Calculated properties

Formula & System & Theory & Remark & Thermodynamically stable charge state for all Fermi levels in the Si$_{0.75}$Ge$_{0.25}$ gap [e] \\
\hline
Si dangling bond (backed by three O) with added OH near the interface of SiO2 on Si0.75Ge0.25(001) strained to Si & 3.6 Å into the a-SiO$_{2}$ from interface 2 & HSE & one site in one model; shallow levels aren't counted; a lower structure may be missing & 0.00 \\